DFT results

We ran hybrid DFT (HSE06) on a carbon–nitrogen defect pair (C_O–N_O) in hafnium oxide (space group Pca21) (charge 0, spin 1/2, on the O site with 4 Hf at a mean 2.18 Å and the O site with 4 Hf at a mean 2.18 Å, about C1 symmetry, nucleus: Hf with 6 O at 2.07 to 2.22 Å and 1 C at 2.37 Å, 2.37 Å from the atom with the most spin) (remark: the electron may be partly the host's own; the isotropic part lacks core polarization) and found that its isotropic hyperfine coupling constant of ¹⁷⁷Hf is 71.8 MHz and its dipolar ¹⁷⁷Hf hyperfine coupling constant T (A∥ = a_iso + 2T) is 5.94 MHz.